Sr2Al6O11 (space group #58), missing oxygen atom, site 8h at 0.15 0.95 0.16 by DD-RSH-CAM (remark: further charges may be stable) => zero phonon line (hole capture at charge +1) 4.89 eV, relaxation energy (hole capture at charge +1) 2.08 eV, mean phonon energy (hole capture at charge +1) 62 meV, classical barrier to nonradiative capture (hole capture at charge +1) 0.95 eV, emission peak if radiative (hole capture at charge +1) 2.81 eV, emission width at 300 K (hole capture at charge +1) 0.92 eV
Aurivillius-phase Bi2W2O9 (space group #60), interstitial oxygen by HSE06 (remark: further charges may be stable) => transition level above valence band (+2/+1) 0.64 eV, transition level below conduction band (+2/+1) 2.93 eV, transition level above valence band (+1/0) 1.16 eV, transition level below conduction band (+1/0) 2.41 eV, transition level above valence band (0/-2) 2.17 eV, transition level below conduction band (0/-2) 1.39 eV
delafossite YCuO2 (space group #166), dysprosium dopant on an yttrium site, in the growth that favours it most by r2SCAN with HSE06 band edges => formation energy with Fermi level in mid gap 0.09 eV
TmAgSi (space group P-62m), (0001) surface, ending in Tm3Si over Ag3Si2 and, on the other side, ending in Ag3Si2 over Tm3Si by r2SCAN => mean surface energy 1.81 J/m², mean tensile surface stress averaged over directions 1.3 N/m
CdPtGeO5 (space group #15) by r2SCAN => calculated least direct gap with spin-orbit coupling 1.19 eV
gallium oxide (space group #12), diffusion of the B_Ga-V_Ga complex, β-phase, triply negative by r2SCAN => migration barrier (along [0 1 0]) 2.10 eV, top of the highest hop in which the guest moves 1.72 eV, upper bound on the migration barrier (within the (2 0 -1) plane) 2.98 eV, upper bound on the migration barrier (in all three dimensions) 3.48 eV
Cu2InAlSe3S (space group P1), (01-1) surface, ending in Se over Al and, on the other side, ending in Cu over S by r2SCAN => mean surface energy 0.51 J/m², mean tensile surface stress averaged over directions -0.1 N/m
ZnxMg1−xTiO3 (x = 0.25) (space group #148), random substitutional alloy by HSE06 => calculated band gap 5.06 eV
Pd(IO3)2 (space group Pbca), S on O's site, site 8c at 0.12 0.68 0.61 by HSE06 => transition level above valence band (+1/0) 0.60 eV, transition level below conduction band (+1/0) 2.26 eV
Ba3S4I2 (space group #15) by r2SCAN+rVV10 with HSE06 band edges (remark: only lower bounds) => p type limit above valence band -0.22 eV, n type limit below conduction band 1.26 eV
Fe3Ge4 (space group #12), (010) surface, Fe3Ge4-terminated, with Fe3Ge4 beneath by r2SCAN => moment within spheres of topmost atoms (Fe) 2.69 μB
PdSb2 (space group Pa-3), (110) surface, ending in half a plane of Sb over PdSb by r2SCAN => surface energy 0.91 J/m²